Simulation summary

1. AlRhO3 in P63/mmc: r2SCAN meta-GGA shear modulus 123 GPa, elastic modulus 317 GPa
2. ordered Ga$_{0.75}$Al$_{1.25}$O$_3$ in No. 8: HSE06 hybrid DFT ΔH$_f$ -2.70 eV atom⁻¹
3. Ta$_2$O$_3$Cl$_3$ in No. 47, gap: G0W0, wavelength: 589, thickness: 500: r²SCAN with independent particles and G0W0's gap, at long wavelengths static refractive index in the independent-particle approximation 1.85, static birefringence Δn (IPA) 0.172
4. Li8Sb in P-3m1: r2SCAN meta-GGA volume 18.8 Å3/atom
5. AgMg$_2$AlS$_4$ in No. 121: a fit to the RPA's screening (on r²SCAN's bands) screening parameter 1.23 Å⁻¹
6. Re$_2$IrAl$_2$ (110) in No. 139: DFT (PBEsol) work function Φ 4.91 eV
7. CaBe$_3$TeO$_7$ in No. 186: r²SCAN, of the electrons alone, at long wavelengths optical anisotropy Δn 0.038, real part of the refractive index 1.878
8. ordered Cs$_{0.5}$Na$_{0.5}$SnSb in No. 156, temperature: 600, bands: hse06, carriers: electrons, doping: 19: r²SCAN's bands fitted to HSE06's (with spin-orbit coupling) E$_{CBM}$ − E$_{VBM}$ of the bands used (HSE06+SOC) 0.34 eV
9. CsInTe$_2$ in No. 15: r²SCAN+rVV10 magnetization M 0.00 μB per atom
10. CuHgZnGaTe$_4$ in No. 82, temperature: 600, bands: hse06, carriers: holes, doping: 19: perturbation theory (r²SCAN) electronic contribution to the dielectric constant as entered in AMSET 11.1
11. Ge3Te4 in R-3m, (10-17) surface: r²SCAN+rVV10 work function Φ 4.97 eV
12. ScWB$_4$ in No. 55, temperature: 600, bands: hse06, doping: 20: Boltzmann transport at a constant relaxation time (r²SCAN's bands fitted to HSE06's, with spin-orbit coupling) p-type Seebeck coefficient S (CRTA, p = 10²⁰ cm⁻³, T = 600 K) 192 μV/K, inertial (conductivity) effective mass at 600 K with 10²⁰ holes/cm³ 0.44 m0, complexity factor N$_v$*K* at a hole doping level of 10²⁰ cm⁻³ and T = 600 K 3.4, p-type power factor maximised over carrier concentration at 600 K for a 10 fs scattering time 24.8 μW/(cm K²), peak thermoelectric power factor (PF) for holes along the most favourable axis at 600 K with a constant relaxation time of 10 fs 61.1 μW/(cm K²), thermoelectric power factor (PF) anisotropy ratio, best/worst axis, with hole doping optimised for the best axis (T = 600 K) 21.7